| Crystal | System | Method | Remark | Largest harmonic wavenumber of the hydrogen vibrations [cm⁻¹] | Bader charge of the hydrogen atom [e] |
|---|---|---|---|---|---|
| V_O containing one H in a-InGaZnO4 | charge +1, with H bonded to In at 1.97 Å, In at 2.25 Å, and 2.64 Å from the nearest O | DFT (r2SCAN) | a learned potential made the glass; this method's wavenumbers just missed their lab check | 1107 | -0.52 |